{"formula": "MgY2", "sg": "Cmcm", "case": "(001) face, film 8.1 angstroms in thickness", "xc": "r2SCAN meta-GGA", "near-Fermi-level density of states (DOS, window half-width ≈ 0.2 eV) [states/eV per atom]": 1.497}
{"formula": "ZrMoO4", "sg": "I41/amd", "xc": "PBEsol+DMFT", "maximum long-time d-shell magnetic moment in the paramagnetic phase [Bohr magnetons]": 1.878, "largest instantaneous d-shell moment m_inst [Bohr magnetons]": 2.200}
{"formula": "LaRuPd2Al4", "sg": "R-3m", "case": "point defect Al_{i}[0], 32-atom host supercell, chemical potentials taken from the elemental phases", "xc": "GGA-PBEsol", "defect formation energy [eV]": 0.71}
{"formula": "LaZnGa3", "sg": "P2_1/m", "case": "(001) face, film 11.4 angstroms in thickness", "xc": "GGA-PBEsol", "mean nearest-neighbour distance [Å]": 2.615, "vertical distance between the film's topmost and bottommost nuclei [Å]": 9.993, "shortest nearest-neighbor distance [Å]": 2.420}